Computed values

ZrFe4Ge2 in Pnnm was studied in r2SCAN meta-GGA, where its magnetic moment equals 1.40 μ_B/atom. Within r2SCAN+U, CaMo2O4 in Fd-3m is found to have a heat of formation of -2.35 eV per atom. TiGe in Pnma was studied in DFT (PBEsol), where its bulk modulus equals 139 GPa. Within r2SCAN meta-GGA, La6FeTl2 (20-1) in C2/m (spin polarisation off) is found to have a work function of 2.82 eV.